Computed values

When the point defect Se_S in demicheleite-(Br) (BiSBr) (1 in 8) is calculated with PBE+D3(BJ), the lattice parameter a is 8.176 Å, the unit-cell parameter b is 4.060 Å, the unit-cell edge length c is 9.806 Å, the mean dopant-site bond length (CN = 3) is 2.803 Å and the volumetric strain based on volume per atom is 1.192 %.

We ran PBE on the point defect Bi_Sn in Nb4Co4Sn3Pb in P-43m (1 in 6) (remark: doubtful) and found that its total spin magnetic moment of the cell is 0.315 μB and its maximum local spin moment is 0.037 μB.

We ran PBE on the (110) surface plane of Pd (9.8 Å film) and found that its electronic DOS in a window of about ±0.2 eV centered on the Fermi energy is 2.350 states/eV per atom.

We ran PBEsol on the (311) surface plane of Ge (3.5 Å film, hydrogen-capped) and found that its VBM depth below vacuum is 5.42 eV.

We ran PBEsol on Zn substituting for Al (site 2 of 2) in Ga2AlAs3 in P3m1 (1 in 6) and found that its lattice parameter a is 4.024 Å, its unit-cell edge length c is 19.62 Å, its mean dopant-site bond length (CN = 4) is 2.429 Å and its volumetric strain based on volume per atom is -0.298 %.

When the (11-20) surface plane of LiIr in P-6m2 (7.9 Å film) is calculated with SevenNet-l3i5 (machine-learned potential), the specific surface energy is 1.95 J/m2.

When MnRuP2 in Pmn21 is calculated with MACE-MPA-0 (machine-learned potential) (remark: without LO-TO splitting), the highest optical phonon frequency at Γ is 379 cm⁻¹.

When InGa3As3Sb in Cm is calculated with rSCAN (remark: doubtful: it includes the strain energy of another functional's geometry), the formation enthalpy is -0.37 eV per atom.

We ran PBE+D4 on a free-standing 2D crystal of ordered In0.5Ga0.5Te in P63mc (1 layer) (remark: doubtful) and found that its VBM depth below vacuum is 5.26 eV.

When ZrMoSe4 in P-6m2 is calculated with r2SCAN (remark: doubtful), the electronic DOS in a window of about ±0.4 eV centered on the Fermi energy is 0.184 states/eV per atom.

We ran PBE0@PBE on the (11-20) surface plane of ferroelectric LiTaO3 (10.3 Å film) and found that its VBM depth below vacuum is 8.39 eV.

We ran r2SCAN on the point defect O_F in LiF (1 in 27) and found that its lattice parameter a is 3.997 Å, its mean dopant-site bond length (CN = 6) is 2.023 Å and its volumetric strain based on volume per atom is 0.497 %.